First-principles data

Task: estimate the r2SCAN meta-GGA result for an O atom (bonded to 1 In, 1 Ga and 1 Zn at 1.82 to 2.17 Å) in amorphous In-Ga-Zn oxide (In:Ga:Zn = 1:3:6) (defect-free, quenched sample 8) (remark: such values missed their lab check; a learned potential made the glass).
Answer: ¹⁷O NMR quadrupolar coupling parameter C_Q 5.39 MHz and quadrupolar asymmetry parameter ηQ 0.72

Q: What does PBEsol on r2SCAN+rVV10 geometries give for a freestanding ZrO2 membrane with (100) faces and 6 cation layers, derived from the centrosymmetric Pbcn polymorph (indexed in a 5.0 × 5.6 × 5.2 Å basis, double-sided H2O adsorption, 1 per side per 29 Å² cell) (remark: the same calculation in r2SCAN+rVV10 missed its lab check; the Pbcn crystal isn't quite a minimum; the bare film is only metastable)?
A: The average adsorption energy E_ads per H2O molecule, referenced to the clean slab (negative if favourable) is -2.075 eV.

Q: What does r2SCAN meta-GGA give for an In atom (bonded to 6 O; 3.89 Å from the defect) at interstitial H (charge -1; as H on metal; nearest metals In at 1.8 Å, In at 2.3 Å, In at 2.5 Å, In at 3.1 Å and In at 3.1 Å) in amorphous ternary oxide containing indium and zinc in a mole ratio of 5 to 1 (remark: not checked against measurements; a learned potential made the glass; usually not the lowest form at this charge; includes a lasting rearrangement of the glass; without the cell's charged background, about 0.2 eV higher per unit of positive charge; with the core hole its sign may differ)?
A: The In 1s binding energy shift without final-state effects, relative to the In average in the defect-free film is -0.05 eV and the initial-state contribution to the In 1s binding energy shift, referenced to the same atom with no defect present is -0.12 eV.

Task: estimate the HISS + one-dimensional multiphonon theory with HSE06 coupling result for a defect pair of C replacing O and H in an interstitial position (C_O–H_i) in ordered Hf0.5Zr0.5O2 [No. 7] (O site, 2 Hf + 1 Zr neighbours at a mean 2.11 Å, net moment 1 μB at charge +2 and 0 μB at charge +1, metastable form at charge +1) (remark: it has rearranged away from the named sites; one charge is never the lowest (negative U); the host also self-traps holes; depends on where the coupling is taken; such values missed their lab check badly, and real capture can be far faster).
Answer: direct nonradiative multiphonon hole capture cross section at T = 300 K, initial charge state +1 1.6e-23 cm²

Q: What does r2SCAN meta-GGA give for Bi on Si's site next to Te on Si's site in diamond cubic Si [Fd-3m] (net spin 0 μB at charge +3 and 1 μB at charge +2) (remark: one charge is never the lowest (negative U); the pair isn't bound at some charges; one charge would lose its carrier to a band; such values missed their lab check)?
A: The lattice relaxation energy in charge state +3, starting from the relaxed structure of charge state +2 is 0.18 eV, the Huang–Rhys factor in charge state +3, starting from the geometry of charge state +2 is 16, the effective phonon energy ħΩ in charge state +3, along the +3/+2 configuration coordinate is 11 meV, the lattice relaxation energy in charge state +2, starting from the relaxed structure of charge state +3 is 0.10 eV, the Huang–Rhys factor in charge state +2, starting from the geometry of charge state +3 is 12 and the effective phonon energy ħΩ in charge state +2, along the +3/+2 configuration coordinate is 8 meV.

Q: What does rev-vdW-DF2 give for ferromagnetic Co(0001) with subsurface interstitial H (H adlayer at 14.7 at./nm² (7 at./cell), most weakly held atom buried at its energetically preferred site no more than 2.15 Å down, rest of the layer still on the surface)?
A: The lowest of the three vibrational frequencies of H (host atoms fixed) is 870 1/cm, the ν_mid(H) (middle of 3 modes, fixed host) is 1007 1/cm and the frozen-host frequency of the hardest of the three vibrational modes of the hydrogen atom is 1015 1/cm.

Task: estimate the B3LYP-D4/C-PCM result for aqueous Si-O scission with HF as the etching species (Si(OH)3-OSi(OH)3 cluster for SiO2) (no additional explicit H2O molecules, 1 mol/L etchant, associative route) (remark: this method missed its lab check).
Answer: G(top) − G(bottom) at 25 °C for the two points that set the ωB97M-V barrier 96.6 kJ mol⁻¹

Task: estimate the r2SCAN+rVV10 result for the reaction Zr-O-H* + SiMe3(NMe2) → Zr-O-SiMe3* + HNMe2 (next cycle's ligand exchange; following O-H* + ZrCl4 → O-ZrCl3* + HCl and then O-ZrCl3* + H2O → O-ZrCl2(OH)* + HCl and then O-ZrCl2(OH)* + H2O → O-ZrCl(OH)2* + HCl and then O-ZrCl(OH)2* + H2O → O-Zr(OH)3* + HCl; the grafted Zr is bonded to one O and one OH of the surface) on (101) face of α-cristobalite (SiO2) bearing 4.9 single silanols (≡Si–OH) per square nanometre (periodic cell with a 1.63 nm² cross section).
Answer: vibrational zero-point contribution to the energy barrier from the adsorbed state 0.09 eV, zero-point energy correction to the transition-state energy relative to the separated reactants 0.09 eV, ZPE contribution to the adsorption energy of the intact reactant 0.00 eV and ZPE(separated products) − ZPE(separated reactants) 0.10 eV

Q: What does ωB97M-V/C-PCM//B3LYP-D4 give for the aqueous cleavage of the Zn-O bond of Zn(OH)(H2O)2-OSn(OH)3 (a cluster model of an oxide of In, Ga, Zn or Sn, such as IGZO or ITO) by water (hydrolyzed in pure water, 3 more waters included explicitly) (remark: this method missed its lab check; the change with temperature is unreliable; the metal has fewer neighbors than in many solids, so may react far more easily than its film; the metal may hold too few waters; ωB97M-V's barriers on metals are below measured ones; forms with a further bridge, which can be much lower, were left out)?
A: The log10 of the pseudo-first-order Eyring rate constant per bond in s⁻¹ at 80 °C in pure water is 7.1 and the log10 of the pseudo-first-order Eyring rate constant per bond in s⁻¹ at 160 °C in pure water is 8.3.

Q: What does PBE0-D3(BJ)//ωB97X-D3(BJ) (ωB97X-V for some structures) give for the gas-phase protolysis Ru(Me-amd)2(CO)2 + (CH3)3CNH2 → Ru((CH3)3CNH)(Me-amd)(CO)2 + HMe-amd (HMe-amd: N,N'-dimethylacetamidine, Me-amd: N,N'-dimethylacetamidinate) (remark: the same calculation in ωB97M-V missed its lab check on transition metals' reaction enthalpies)?
A: The H(products) − H(reactants) at 298 K is 104.5 kJ mol⁻¹.

Q: What does binary-encounter-Bethe (BEB) theory on G0W0 levels//ωB97X-D3(BJ) give for gaseous AgO (name: silver monoxide) (remark: not checked against measurements)?
A: The maximum of the total ionization cross section σ_ion(E) for electron collisions is 7.74 Å² and the electron kinetic energy at the ionisation cross-section peak (E_peak) is 88 eV.

Q: What does r2SCAN meta-GGA give for an O atom (bonded to 4 Zn; 2.66 Å from the defect) at an O vacancy holding one H (charge -1; as H on metal; the missing O was bonded to 1 In and 2 Zn; nearest metals Zn at 1.7 Å, In at 1.9 Å, Zn at 2.0 Å, Zn at 3.1 Å and Zn at 3.4 Å) in amorphous ternary oxide containing indium and zinc in a mole ratio of 1 to 1 (remark: not checked against measurements; a learned potential made the glass; it may ionize in a larger cell; metals trap two of the electrons, and in HSE06 such forms are almost never as stable as charge +1; without the cell's charged background, about 0.2 eV higher per unit of positive charge; with the core hole its sign may differ)?
A: The O 1s binding energy shift without final-state effects, relative to the O average in the defect-free film is -0.10 eV and the initial-state contribution to the O 1s binding energy shift, referenced to the same atom with no defect present is -0.09 eV.

Q: What does r2SCAN+rVV10 give for GaMe3 adsorbed on bare Ge(111), with adatoms and rest atoms (2×2) (molecularly adsorbed at 0.60 per nm²) (remark: this method missed its lab check; at best metastable, as a reacted form is lower in r2SCAN+rVV10)?
A: The electronic adsorption energy ΔE_ads, exothermic negative is -0.85 eV.

Task: estimate the DD-PBE0 on HSE06 geometries result for Nb on Hf's site next to interstitial F in monoclinic HfO2 [P21/c] (charge -2, spin 1, about C1 symmetry, nucleus: Hf with 7 O at 2.01 to 2.27 Å, 3.37 Å from the atom with the most spin) (remark: hardly checked against measurements for such a metal; the isotropic part lacks core polarization).
Answer: isotropic component of the ¹⁷⁷Hf hyperfine tensor 6.92 MHz and ¹⁷⁷Hf anisotropic hyperfine parameter b (A∥ = a + 2b) -0.16 MHz

Q: What does LC-ωPBE-D3(BJ)/SMD//B3LYP-D4 give for the aqueous cleavage of the Ge-N bond of Ge(OH)3-NHGeH3 (a cluster model of germanium oxynitride) by H2O2 (keeping its O-O bond) (3 further explicit waters, etchant at 1 mol/L, associative path) (remark: this method missed its lab check)?
A: The ΔG(INT3, adduct) vs. separated reactants at 25 °C is 1.4 kJ mol⁻¹, the Gibbs free energy of the fourth transition state (Ge-N bond cleavage) relative to the separated reactants at 25 °C is 40.4 kJ mol⁻¹ and the G_rel of the product complex (25 °C, reference: infinitely separated reactants) is 3.5 kJ mol⁻¹.

Task: estimate the HSE06 hybrid DFT result for an In vacancy near the interface of HfO2 on In-terminated InAs(001) (6.7 Å into the InAs from interface 2, the lower cation-terminated (001) face of InAs against HfO2, at a site bonded to 4 As) (remark: one site in one model; one charge is only metastable; the defect moves or rebonds away from this site; this method missed its lab check).
Answer: vertical transition level relative to the valence band maximum of InAs, q = +2 → +3 -0.09 eV, Franck-Condon relaxation energy in charge state +3 after the vertical transition from +2 0.66 eV and ΔQ = (Σ mi ΔR_i²)^½ between charge states +3 and +2 9.1 amu^½ Å

Task: estimate the DFT (PBEsol) result for wurtzite AlN alloyed with B and La at 8.33% and 8.33% of the cation sites, respectively (zero stress, one Al40B4La4N48 SQS supercell, best unconstrained minimum-energy path found for switching 48 f.u.) (remark: not checked against measurements).
Answer: energy barrier for polarization reversal 52.0 meV per formula unit

Task: estimate the rev-vdW-DF2 result for the reaction CH3OH* → CH2OH* + H* on Mo(110) precovered with 2.3 (EtCp) per nm² (1.75 nm² cell) (remark: this method missed its lab check on clean surfaces' barriers; it binds differently on the clean surface; the clean surface's cell may differ in width).
Answer: transition-state energy relative to that on the clean surface, both referenced to the gas phase 0.42 eV

Task: estimate the LAK on r2SCAN geometries result for an O atom (bonded to 2 In and 1 Ga; 2.89 Å from the defect) at interstitial H (charge -1; as a hydroxyl; nearest metals In at 2.7 Å, In at 2.9 Å, Ga at 3.1 Å, Ga at 3.2 Å and In at 3.2 Å) in a-In–Ga–Zn–O with cation ratio In:Ga:Zn = 1:2:1 (remark: such values missed their lab check; a learned potential made the glass; metals trap two of the electrons, and in HSE06 such forms are almost never as stable as charge +1; includes a lasting rearrangement of the glass).
Answer: ¹⁷O NMR quadrupolar coupling parameter C_Q 5.09 MHz

Q: What does r2SCAN meta-GGA give for a Zn atom (bonded to 3 O; to 4 O without the defect; 1.78 Å from the defect) at an O vacancy (charge 0; the missing O was bonded to 1 In and 3 Zn; nearest metals Zn at 1.6 Å, Zn at 1.8 Å, Zn at 1.8 Å, In at 2.6 Å and Zn at 3.1 Å) in amorphous ternary oxide containing indium and zinc in a mole ratio of 1 to 3 (remark: such values missed their lab check; a learned potential made the glass)?
A: The zinc-67 quadrupolar coupling C_Q is 20.7 MHz and the quadrupolar asymmetry parameter ηQ is 0.42.

Task: estimate the PBE0-D3(BJ)//ωB97X-D3(BJ) result for the gas-phase dissociation Co(CO)2(NO)(py) → Co(CO)(NO)(py) + CO (py: pyridine) (remark: not checked against measurements).
Answer: ΔE_diss(0 K) 1.27 eV

Task: estimate the RPBE on r2SCAN geometries result for an additional vanadium atom in the amorphous MoN matrix (atom relaxed after insertion at the largest voids, unweighted mean over sites) (remark: the same calculation in r2SCAN missed its lab check; a learned potential made the glass; single hops understate the barrier to diffusion).
Answer: lowest barrier for a single hop 1.11 eV and E_sol at the saddle point of the easiest hop, referenced to bulk V 0.36 eV

Task: estimate the DLPNO-CCSD(T)/CBS//B3LYP-D4 plus ωB97M-V/SMD solvation result for the aqueous cleavage of the Si-N bond of SiF2-NH in the ring SiF2NH(SiH2NH) (a cluster model of silicon nitride) by HF2⁻ (3 further explicit waters, etchant at 1 mol/L, associative path) (remark: this method missed its lab check).
Answer: G_rel of the product complex (25 °C, reference: infinitely separated reactants) -154.7 kJ mol⁻¹

Task: estimate the r2SCAN ΔSCF on r2SCAN+rVV10 geometries result for a surface Al atom (bonded to 3 N, and to Cl of the adsorbate; 1.7 Å below the adsorbate-free surface's top heavy atom) beside reacted SiMe3Cl (split into C3H9Si (on F) and Cl (on Al)) on F/AlN(0001) at θ = 0.75 F per surface Al (surface concentration Γ = 1.00 nm⁻²) (remark: its lab check passed, but had no case like this; the slab has an unscreened polarization field; the slab's own field lowers the top's lines by roughly 0.55 eV against the substrate's; other products may be lower).
Answer: XPS chemical shift of Al 2p3/2 from the substrate component -0.09 eV and initial-state component of the Al 2p3/2 binding energy shift with respect to the substrate line -0.22 eV

Task: estimate the RPBE result for a non-defective Si–O linkage near the a-HfO2/a-SiO2 heterointerface (model 2) (0.7 Å into the amorphous SiO2 from interface 1, total charge 0, reaction: Si-O + H2 → Si-H + H-O) (remark: one path at one site in one model; an end point may not be fully relaxed; may include a change elsewhere in the stack; not checked against measurements).
Answer: energy change from the isolated neutral site and gaseous H2 to the initial state 0.08 eV, ETS relative to neutral site + H2(g) 2.86 eV and final-state energy relative to the isolated neutral site and gas-phase H2 2.24 eV

Task: estimate the RPBE//r2SCAN+rVV10 result for the ligand transfer F* + BCl3 → Cl* + BFCl2, which hands Cl to a top Ga atom (originally bonded to 5 F; already with 2 Cl in place of as many F) on GaF3(01-12) at its fivefold site (lateral cell area of 2.01 nm²) (remark: r2SCAN+rVV10 missed its lab check on barriers; a higher saddle may lie on the way; other bonds change too).
Answer: intrinsic barrier from the adsorbed state 1.26 eV and overall activation energy with desorption included, taken as the largest climb from any state to a later one 1.34 eV

Task: estimate the LAK on r2SCAN geometries result for an In atom (with a share of the trapped electrons; neighbours O at 2.15, 2.17, 2.29 and 2.44 Å; nearest metal Zn at 2.75 Å; 3.81 Å from the defect) at interstitial H (charge -1; as a hydroxyl; nearest metals Zn at 2.4 Å, Ga at 2.4 Å, Ga at 2.5 Å, Ga at 2.7 Å and In at 2.9 Å) in a-In–Ga–Zn–O with cation ratio In:Ga:Zn = 3:2:1 (remark: such values missed their lab check, which had only other elements; a learned potential made the glass; metals trap two of the electrons, and in HSE06 such forms are almost never as stable as charge +1; includes a lasting rearrangement of the glass).
Answer: QCC C_Q for In-115 -250 MHz and quadrupolar asymmetry parameter ηQ 0.13

Task: estimate the HSE06 hybrid DFT result for Mn on Ga's site next to interstitial F in wurtzite GaN [P63mc] (charge -1, spin 2, about Cs symmetry, nucleus: Ga with 4 N at 1.96 to 2.01 Å and 1 F at 2.04 Å, 3.15 Å from the atom with the most spin, mean of 2 alike).
Answer: ⁶⁹Ga quadrupole coupling constant 6.72 MHz, electric field gradient asymmetry parameter 0.22, integrated spin magnetization in the atom's Voronoi volume 0.004 electrons, integrated s spin density inside the atomic PAW sphere 0.001 electrons and net p-electron spin within the atom's projector augmented-wave sphere 0.003 electrons

Task: estimate the HSE06 hybrid DFT result for V_N near the Al0.5Ga0.5N/GaN(0001) interface, with the Al0.5Ga0.5N pseudomorphic (depth 1.6 Å in GaN, interface 1 = Ga-polar (0001) GaN meeting Al0.5Ga0.5N, 4 Ga nearest neighbours) (remark: one site in one model; this method missed its lab check).
Answer: Hubbard U of the defect level, U_eff, with q = +2 as the middle charge state -0.08 eV, Hubbard U of the defect level, U_eff, with q = +1 as the middle charge state 2.70 eV and Hubbard U of the defect level, U_eff, with q = 0 as the middle charge state 0.07 eV

Task: estimate the r2SCAN-D4/SMD//B3LYP-D4 result for the Si-O bond-breaking step for hydridosilsesquioxane (cluster model SiH2(OSiH3)-OSiH3) reacting with F⁻ in water (with 3 extra explicit water molecules and 1 M etchant, via an associative route) (remark: this method missed its lab check; no saddle was found, so a constrained structure stands in for it).
Answer: ΔG‡(TS1) vs. separated reactants (Si–F formation, 25 °C) 45.0 kJ mol⁻¹ and Gibbs free energy of TS2 (Si–O bond cleavage) relative to the separated reactants at 25 °C 60.6 kJ mol⁻¹

Task: estimate the rev-vdW-DF2//r2SCAN+rVV10 result for the etch step (*O)SiF3 + HF(g) + HF(g) → *OH + HF(g) + SiF4(g) (HF breaking the last Si-O back bond, with a second HF as the proton's relay; once the site has reacted with 2 HF; the site also has a dative bond to *NH2) on amorphous Si2N2O with NH2, OH and NH surface densities of 1.7, 3.4 and 3.4 nm⁻², respectively (Si with initial-state bonds to F at 1.64, 1.64 and 1.67 Å, to N at 1.75 Å and to O at 1.77 Å, 1.77 Å bond cleaving, in a 1.18 nm² cell) (remark: r2SCAN+rVV10 missed its lab check on barriers; a higher saddle may lie on the way; its edge-sharing tetrahedra may be unusually reactive; one patch of a glass that a learned potential made; one site of one small amorphous model; the by-product is still bonded; the reference surface relaxed to a lower form; the relay never takes the proton; the surface is metastable, as it has a lower form).
Answer: ΔE‡_rev (adsorbed products → TS) 1.40 eV

Q: What does RPBE give for Si-for-Ru substitution at the CSL interface of RuAl(110) and WC-type TaN(0001) (Ta-terminated) (one impurity atom per 1.51 nm², near-coincidence match of 6:10 surface cells, in-plane rotation 24.7°, misfit accommodated by straining TaN 1.6% and -0.5%) (remark: the same calculation in r2SCAN missed its lab check; an idealized interface, with no sites tried inside the TaN; a lower, rearranged form isn't counted; the conductor would break within itself first)?
A: The free-surface minus interface segregation energy per solute atom (Rice-Wang, negative = embrittling), with the solute on the TaN fracture surface is -0.61 eV.